When RhPSe (space group P213) is calculated with r2SCAN, the highest longitudinal piezoelectric constant e is 0.18 C/m², the longitudinal piezoelectric d constant maximised over direction is 1.1 pC/N, the largest shear component of the piezoelectric strain tensor is 1.8 pC/N, the absolute value of the hydrostatic piezoelectric modulus d_h is 0.0 pC/N, the maximum longitudinal piezoelectric voltage coefficient is 5.9 mV m/N and the maximum k_t² is 0.1 %.

We ran r2SCAN+rVV10 and r2SCAN on SrLa2Te4 (space group I-42d) and found that its electron polaron coupling constant α is 1.05, its polaron binding energy E_pol (electron) is 21 meV, its electron polaron effective mass is 0.60 m_e, its dimensionless Fröhlich hole–phonon coupling constant is 1.38, its hole-polaron binding energy E_b is 27 meV and its effective mass of the hole polaron is 1.1 m_e.

When hole transport in strontium sulfoapatite (Sr10(PO4)6S) is calculated with HSE06 + spin-orbit coupling (remark: The holes are so heavy that they may hop rather than move in bands, which the calculation assumes), the Seebeck coefficient (1e+18 cm⁻³ doping, 900 K) is 754 μV/K, the Seebeck coefficient (1e+19 cm⁻³ doping, 900 K) is 556 μV/K, the Seebeck coefficient (1e+20 cm⁻³ doping, 900 K) is 356 μV/K and the Seebeck coefficient (1e+21 cm⁻³ doping, 900 K) is 146 μV/K.

We ran PBEsol on HSE06 bands on holes in ilmenite-type ZnGeO3 (space group R-3) (remark: The mobility isn't shown to be converged with the carriers' mesh of wavevectors; At their thermal speed the carriers would travel less than 0.5 nm between collisions, so transport in bands, which the calculation assumes, doesn't hold) and found that its 300 K charge-carrier drift mobility parallel to the a-axis is 2.7 cm²/(V s) and its drift mobility along the c axis at room temperature is 5.5 cm²/(V s).